rev-vdW-DF2 run on surface reaction Al(CH₃)₂Cl(ads) + TaI₅(ads) → Al(CH₃)₂ClI(ads) + TaI₄(ads) on Al-terminated Al₃Ta(110) (remark: close to its periodic image, so may depend on the cell's size; further bonds break past the saddle) finished: transition-state Ta–I bond length for the bond being broken = 3.44 Å, Al-I bond length in the transition state (forming bond) = 3.05 Å, imaginary frequency of the transition state (magnitude, rigid slab) = 76 cm⁻¹, q_Bader(ads) at the TS = -3.27 e, ΔZPE‡ (forward) = 0.00 eV
rev-vdW-DF2 run on the reaction TaNI3* + H* → TaNI2* + HI* on N-terminated ε-TaN(10-11) (remark: the barrier may be too low, as DFT didn't follow the whole path; the saddle is mainly another motion than the bond's breaking) finished: transition-state Ta–I bond length for the bond being broken = 4.58 Å, I-H bond length in the transition state (forming bond) = 1.66 Å, imaginary frequency of the transition state (magnitude, rigid slab) = 261 cm⁻¹, q_Bader(ads) at the TS = -0.70 e, ΔZPE‡ (forward) = -0.06 eV